{"formula": "Li_i in amorphous Ru50Ta50", "case": "inserted into the largest voids, then relaxed, average over sites", "xc": "r2SCAN meta-GGA", "remark": "a learned potential made the glass", "net atomic charge of Li at its resting site from Bader analysis [e]": 0.79, "volume of the Bader basin of Li at its resting site [Å3]": 2.5, "magnetic moment of Li at its equilibrium site [Bohr magnetons]": 0.0, "nearest-neighbour distance from Li at its equilibrium position [Å]": 2.32}